Computed values

- ordered AlAs$_{0.6}$Sb$_{0.4}$ in R3m, (11-20) face, thickness t = 6.2 Å: PET-MAD-S 1.6 (machine-learned potential) surface energy 0.73 J/m^2